Σ67 (776)[1-10] symmetric tilt grain boundary in bcc Ta by PBEsol with spin–orbit coupling + Landauer transport (remark: the same calculation in r2SCAN missed its lab check; may depend on the cell's size) => resistance-area product 0.845 fΩ m², 1 − T̄ (T̄ = mean electron transmission probability) 59.8 %, area-normalised Landauer conductance, G/A 0.7077 ×10¹⁵ S/m²
hcp Os (31-43) twin boundary by LAK + Landauer transport (remark: the same calculation in r2SCAN missed its lab check) => resistance-area product 0.993 fΩ m², 1 − T̄ (T̄ = mean electron transmission probability) 55.7 %, area-normalised Landauer conductance, G/A 0.5613 ×10¹⁵ S/m²